Computed values

1. lacunar spinel V4GeSe8 (space group F-43m): BLYP electronic DOS in a window of about ±0.4 eV centered on the Fermi energy 0.442 states/eV per atom, spin polarisation of the electronic states near the Fermi level -35.36 %, maximum site-projected spin moment 1.138 μ_B
2. Y2Pt9Sb (space group P4/mmm), Zr substituting for Y, 1 in 4: DFT-PBEsol electronic DOS in a window of about ±0.4 eV centered on the Fermi energy 0.441 states/eV per atom
3. A15 Mo3Ge, Ta_Mo defect, 1 in 24: BLYP electronic DOS in a window of about ±0.4 eV centered on the Fermi energy 0.512 states/eV per atom
4. Hf2ZrTiN4 (space group No. 123), O_N defect (next to 4 Hf and 2 Zr), 1 in 16: HSE12s electronic DOS in a window of about ±0.4 eV centered on the Fermi energy 0.315 states/eV per atom
5. Mg2Ge (space group No. 157): rev-vdW-DF2 electronic DOS in a window of about ±0.4 eV centered on the Fermi energy 0.234 states/eV per atom
6. La2Pd4BiSb3 (space group No. 115): r2SCAN+SOC electronic DOS in a window of about ±0.4 eV centered on the Fermi energy 0.408 states/eV per atom
7. Ti5VAlC3 (space group No. 160), neutral Al_V defect, 40-atom cell: DFT-r2SCAN electronic DOS in a window of about ±0.4 eV centered on the Fermi energy 0.464 states/eV per atom, spin polarisation of the electronic states near the Fermi level -0.15 %
8. Cu5Au3In (space group Imm2): DFT-PBEsol electronic DOS in a window of about ±0.4 eV centered on the Fermi energy 0.317 states/eV per atom, highest Γ-point phonon frequency of the simulation cell 183.6 1/cm, E_mix (ref. Cu8In and Au8In, both I4/mmm) -26.97 meV/atom
9. BaTaO3 (space group No. 221): v2-sregTM electronic DOS in a window of about ±0.4 eV centered on the Fermi energy 0.239 states/eV per atom
10. Y2IrIn (space group P4/mmm), Hg substituting for In, 1 in 8: MS0 electronic DOS in a window of about ±0.4 eV centered on the Fermi energy 0.525 states/eV per atom
11. La8Ag2Al (space group No. 12): r2SCAN+SOC electronic DOS in a window of about ±0.4 eV centered on the Fermi energy 1.004 states/eV per atom
12. Zr4PtSi (space group No. 124), Ta_Zr defect, 6.25% Ta: DFT-r2SCAN electronic DOS in a window of about ±0.4 eV centered on the Fermi energy 0.889 states/eV per atom
13. RhPdIn2 (space group P4/mmm), neutral C interstitial, 32-atom cell: DFT-HSE06 electronic DOS in a window of about ±0.4 eV centered on the Fermi energy 0.319 states/eV per atom
14. TiS (space group No. 187), Cu_Ti defect, 1 in 18: SG4 electronic DOS in a window of about ±0.4 eV centered on the Fermi energy 0.450 states/eV per atom
15. Sc2TiRu3Si3 (space group No. 8): DFT-PBEsol (remark: doubtful: it relaxed to a cell whose proportions differ from the given one's by over 8%) electronic DOS in a window of about ±0.4 eV centered on the Fermi energy 0.432 states/eV per atom
16. Ti4AgAl5 (space group P4/mmm), neutral Al vacancy (site 1 of 3), 40-atom cell: DFT (LDA) electronic DOS in a window of about ±0.4 eV centered on the Fermi energy 0.749 states/eV per atom
17. Ti2Mo6CN3 (space group No. 5), neutral Va_Mo defect (next to 3 N), 36-atom cell: HISS electronic DOS in a window of about ±0.4 eV centered on the Fermi energy 0.351 states/eV per atom
18. TiZrCN (space group No. 160), F_N defect, 1 in 7: DFT-PBEsol electronic DOS in a window of about ±0.4 eV centered on the Fermi energy 0.301 states/eV per atom
19. Pd2Bi (space group No. 189), Ag_Pd defect (13-fold site), 1 in 18: SG4 electronic DOS in a window of about ±0.4 eV centered on the Fermi energy 0.501 states/eV per atom
20. HfMnAu4 (space group No. 123), Sc_Hf defect, 1 in 4: BEEF-vdW electronic DOS in a window of about ±0.4 eV centered on the Fermi energy 0.408 states/eV per atom, spin polarisation of the electronic states near the Fermi level 10.80 %, total magnetization of the cell 16.03 μ_B, maximum site-projected spin moment 3.994 μ_B
21. Hf3FePt12 (space group No. 123), neutral Fe_Hf defect (site 1 of 2), 32-atom cell: DFT-r2SCAN electronic DOS in a window of about ±0.4 eV centered on the Fermi energy 0.514 states/eV per atom, spin polarisation of the electronic states near the Fermi level -27.90 %, total magnetization of the cell 15.04 μ_B, maximum site-projected spin moment 3.705 μ_B
22. Zr6IrSn2 (space group No. 189), Bi_Sn defect, 1 in 6: DFT-HSE06 electronic DOS in a window of about ±0.4 eV centered on the Fermi energy 0.705 states/eV per atom
23. YZnRhGe2 (space group No. 119): DFT-r2SCAN electronic DOS in a window of about ±0.4 eV centered on the Fermi energy 0.393 states/eV per atom
24. Sn4SiGe5 (space group No. 8), Sb_Sn defect (site 2 of 4), 1 in 12: DFT-HSE06 electronic DOS in a window of about ±0.4 eV centered on the Fermi energy 0.156 states/eV per atom
25. Y4PtZn2Al (space group No. 166), Ga_Zn defect, 1 in 8: r2SCAN+SOC electronic DOS in a window of about ±0.4 eV centered on the Fermi energy 0.501 states/eV per atom
26. Zr2Si (space group No. 140), Bi_Si defect, 1 in 8: TM electronic DOS in a window of about ±0.4 eV centered on the Fermi energy 0.559 states/eV per atom
27. YbBi2O4Cl (space group P4/mmm), neutral Cl interstitial, 32-atom cell: optPBE-vdW (remark: doubtful: the average over energy may be far from the value at the Fermi level itself, and can even change the other way) electronic DOS in a window of about ±0.4 eV centered on the Fermi energy 0.497 states/eV per atom
28. Ti3Ir2NiInAl2 (space group No. 38): OFR2 electronic DOS in a window of about ±0.4 eV centered on the Fermi energy 0.406 states/eV per atom
29. Sr2MoAlO6 (space group No. 225), neutral O_i defect, 40-atom cell: DFT (LDA) electronic DOS in a window of about ±0.4 eV centered on the Fermi energy 0.304 states/eV per atom, spin polarisation of the electronic states near the Fermi level 14.59 %, total magnetization of the cell 0.994 μ_B, maximum site-projected spin moment 0.279 μ_B
30. Bi2Te3-type In2Te3 (space group R-3m), Ge substituting for In, 1 in 14: HSE06+D3(BJ) electronic DOS in a window of about ±0.4 eV centered on the Fermi energy 0.252 states/eV per atom
31. La3Pd4Zn4 (space group C2/m), Pt substituting for Pd (next to 3 La and 6 Zn), 1 in 12: r2SCAN+SOC electronic DOS in a window of about ±0.4 eV centered on the Fermi energy 0.519 states/eV per atom
32. ZrTiSe4 (space group P2/m), V substituting for Zr, 1 in 4: HSE06+D3(BJ) electronic DOS in a window of about ±0.4 eV centered on the Fermi energy 0.159 states/eV per atom, spin polarisation of the electronic states near the Fermi level 13.79 %, total magnetization of the cell 1.962 μ_B, maximum site-projected spin moment 1.837 μ_B